DFT results

Task: estimate the r2SCAN+rVV10 result for the band of the bend of OH bonded to two Hf (the highest in wavenumber of 3 such; one mode per cell) at the reacting site after the step N-H* + MoO2Cl2 → N-MoO2Cl* + HCl on aminated monoclinic HfO<sub>2</sub>(001) with 3.8 bridging NH<sub>2</sub> and 3.8 bridging OH per square nanometre (A<sub>cell</sub> = 1.1 nm²) (remark: such values missed their lab check in r2SCAN+rVV10; the product may have lower forms).
Answer: harmonic normal-mode frequency 1260 cm⁻¹ and harmonic frequency with H replaced by D 909 cm⁻¹